Computed values

SnCu2P2 (space group P-3m1), (11-20) surface, 7.6 Å thick film / HSE06 / density of states within about 0.2 eV of the Fermi level: 0.389 states/eV per atom
β-cristobalite SiO2 (space group I-42d), Bi substituting for Si, 12.5% Bi / HSE06 / calculated widest gap near the Fermi level: 3.979 eV / calculated gap between filled and empty levels: 1.596 eV / net spin moment of the cell: 1 μB / largest spin moment on one atom: 0.166 μB [lab value: undoped SiO2 (quartz, P3121): band gap 9.0 eV (approximate)]
Pd12Hf3Mg (space group P4/mmm), neutral magnesium-on-hafnium antisite defect (site 2 of 2), calculated in a cell of 32 atoms / r2SCAN / density of states within about 0.4 eV of the Fermi level: 0.504 states/eV per atom
Mg2Si (space group Pnma), (001) surface, 4.0 Å thick film / PET-OMAD-S (machine-learned potential) / surface energy: 0.8 J/m²
Cd6SSe2Te3 (space group Cm), neutral selenium vacancy defect (site 2 of 2), calculated in a cell of 36 atoms / r2SCAN / mean outward shift of the defect site's first shell of neighbours: -0.186 Å / largest shift of a host atom: 0.901 Å
RuLiO3 (space group C2/m), nitrogen replacing oxygen (site 2 of 2), doped with 5.56% nitrogen / PBEsol / density of states within about 0.4 eV of the Fermi level: 0.453 states/eV per atom
NiAs-type SnIr / TASK / density of states within about 0.4 eV of the Fermi level: 0.367 states/eV per atom
Nb4GeC2Sb (space group P-6m2) / r2SCAN+SOC / calculated band gap: 0.0 eV
ordered CdSn0.5Ge0.5P2 (space group I-4), (100) surface, 5.8 Å thick film / HSE06 / electron affinity: 3.6 eV
Al5AsSb4 (space group Imm2), neutral O interstitial, 50-atom cell, from the pure elements / r2SCAN / defect formation energy: -1.5 eV
CoPdSi (space group P4/nmm), (100) surface, 10.5 Å film / r2SCAN+rVV10 / density of states within about 0.2 eV of the Fermi level: 0.491 states/eV per atom / spin polarisation near the Fermi level: 6.86 % / largest spin moment on one atom: 1.459 μB
InPdLa (space group P31m), neutral palladium-on-lanthanum antisite defect, 27-site supercell, all Δμ = 0 relative to the elemental phases / PBEsol / defect formation energy: 2.1 eV
Ti3C2N (space group C2/m), hafnium replacing titanium (site 2 of 2), substituted fraction x = 1/15 / r2SCAN / density of states within about 0.4 eV of the Fermi level: 0.252 states/eV per atom
BaCu2Ga5 (space group Immm), Co substituting for Cu, 1 in 8 / PBEsol / density of states within about 0.4 eV of the Fermi level: 0.345 states/eV per atom
CdZn2SeTe2 (space group I-4m2), neutral Zn-on-Cd antisite, 30-atom cell / HSE06 / calculated widest gap near the Fermi level: 1.728 eV / calculated gap between filled and empty levels: 1.728 eV
ilmenite-type TiNiO3, hafnium replacing nickel, substituted fraction x = 1/8 / BEEF-vdW (remark: not the ground state) / net spin moment of the cell: 12 μB / largest spin moment on one atom: 1.446 μB
Na3Sr3Sb2Bi, (10-10) film, about 14 Å thick (on the ordered crystal's own axes) / PBEsol / calculated smallest direct gap: 0.423 eV
Hg3Cd3MgS7 (space group Cm) / PBEsol+D3(BJ) (remark: doubtful: it includes the strain energy of another functional's geometry) / energy of formation: -0.6 eV per atom
Cu2CaSr2 (space group P4/mbm), neutral argon interstitial defect, calculated in a cell of 30 atoms / SG4 / density of states within about 0.4 eV of the Fermi level: 0.688 states/eV per atom
Ca2Cu3, (10-10) film, about 11 Å thick, with Sr for the outermost Ca / WC / work function: 2.2 eV
LaYBi (space group P4/nmm) / HSE06 / volume: 33 Å³ per atom
Sn2V2NbS10 (space group P-3m1), antimony replacing tin, substituted fraction x = 1/6 / r2SCAN+D3(BJ) / lattice constant a: 3.471 Å / lattice constant c: 28.99 Å / mean distance from the doped site to its 6 nearest neighbours: 2.544 Å / change in volume per atom: 0.181 %
PdCo3Fe4 (space group I4/mmm), (100) surface, 3.8 Å thick film / HISS / calculated band gap: 0.0 eV
HgRbF2Br (space group P2_1/m), (010) surface, 7.3 Å thick film / HSE06 / electron affinity: 3.3 eV